Calculated properties

Within PBEsol, the (110) surface of Ru2Rh2NiAl5 (space group P4mm) (4.2 Å film) is found to have a density of states within about 0.2 eV of the Fermi level of 0.887 states/eV per atom.
The (001) surface plane of La5YIn6 (space group No. 71) (8.2 Å thick film) was studied in MS-PBEl, where its density of states within about 0.2 eV of the Fermi level equals 1.106 states/eV per atom.
Within rVV10, PdV2Te6 (space group No. 12) is found to have a density of states within about 0.2 eV of the Fermi level of 0.719 states/eV per atom, a spin polarisation near the Fermi level of 29.70 %, a shear modulus (Hill average) of 16.55 GPa, a Young's modulus (Hill average) of 42.25 GPa, a largest spin moment on one atom of 1.285 μB and a Poisson's ratio (Hill average) of 0.276.
Within HSE06, the (0001) surface plane of Ti6Bi2N (space group No. 164) (19.2 Å thick film) is found to have a density of states within about 0.2 eV of the Fermi level of 0.706 states/eV per atom.
Mg5ZnGa4 (space group No. 123) was studied in LDA, where its density of states within about 0.2 eV of the Fermi level equals 0.354 states/eV per atom.
The (11-20) surface of FeCoPt (space group P-6m2) (8.2 Å film) was studied in PBEsol, where its density of states within about 0.2 eV of the Fermi level equals 0.779 states/eV per atom, its spin polarisation near the Fermi level equals -58.10 % and its largest spin moment on one atom equals 2.915 μB.
The (110) surface plane of Ir2InGa (space group No. 123) (10.5 Å thick film) was studied in HSE12s+SOC, where its density of states within about 0.2 eV of the Fermi level equals 0.412 states/eV per atom.
Within PBEsol, NbAuAl (space group No. 194) is found to have a density of states within about 0.2 eV of the Fermi level of 0.678 states/eV per atom, a shear modulus (Hill average) of 78.12 GPa, a Young's modulus (Hill average) of 203.7 GPa, an elastic constant C11 of 293.5 GPa, an elastic constant C12 of 143.7 GPa and an elastic constant C13 of 114.0 GPa.
A film, in (0001) orientation, of Fe7Ni2 (film thickness ~7 Å, {111}-oriented with respect to the parent cubic axes) was studied in LDA, where its density of states within about 0.2 eV of the Fermi level equals 1.678 states/eV per atom, its spin polarisation near the Fermi level equals -30.51 % and its largest spin moment on one atom equals 2.676 μB.
Within r2SCAN, a film, in (101) orientation, of BaRu2As2 (~8 Å thick, indexed on the ordered crystal's axes, outermost As replaced by P) is found to have a density of states within about 0.2 eV of the Fermi level of 0.762 states/eV per atom.
The (11-20) surface of SrPtZn (space group P63/mmc) (4.3 Å film) was studied in r2SCAN (remark: doubtful), where its density of states within about 0.2 eV of the Fermi level equals 0.243 states/eV per atom.
Within r2SCAN, a film, in (001) orientation, of CaRhSn2 (about 15 Å thick, with indium in place of the outermost tin) (remark: doubtful) is found to have a density of states within about 0.2 eV of the Fermi level of 0.488 states/eV per atom.